With GGA-PBEsol, we obtain for tetragonal Rb2SnH5F (I4mm) (ε_[100] = +2.25%, uniaxial) a photon energy at which the absorption coefficient reaches 10 μm⁻¹ of 4.375 eV, a power reflection coefficient at 589 nm of 9.551 %, a real refractive index (589 nm) of 1.895, an imaginary refractive index (589 nm) of 0.000, a real refractive index (193 nm) of 1.915 and an imaginary refractive index (193 nm) of 1.310.
With GGA-PBEsol, we obtain for rhombohedral RbKCl2F12 (R-3) (ε_biax = -1% in the (11-20) plane) a cell volume per atom of 14.8 A^3/atom.
Calculations on orthorhombic BaAg2SiTe3Se (Cmm2) with DD-RSH-CAM yield a calculated lowest direct band-gap energy E_dir of 1.287 eV.
Calculations on hexagonal FePdS2 (P-6m2) with r2SCAN meta-GGA yield a B0 of 95 GPa.
With HISS, we obtain for triclinic C4H6N4O3Se2 (P-1) (ε_biax = -1.6% in the (100) plane) (remark: doubtful) a hole effective mass (harmonic mean over directions) of 5.003 m_e.
With G0W0+BSE, we obtain for 2H-CuAlO2 (P63/mmc) a refractive index at λ = 589 nm from the Bethe–Salpeter equation of 2.648.
Calculations on rhombohedral LaTlSe2 (R-3m) with HSE06 hybrid DFT yield a calculated lowest direct band-gap energy E_dir of 2.748 eV.
Calculations on monoclinic Zr4Ag (C2/m) with PET-OMAD-S (machine-learned potential) (remark: without LO-TO splitting) yield an ω_max(Γ) of 176 cm⁻¹.